Simulation summary

[r2SCAN+rVV10] orthorhombic Ag3Sn(100)/c-BN(110) junction: shortest distance across = 2.89 Å, interface dipole = 0.38 eV
[DFT (r2SCAN)] LuB2 on 4H-SiC(0001): interface energy = 1.15 J/m²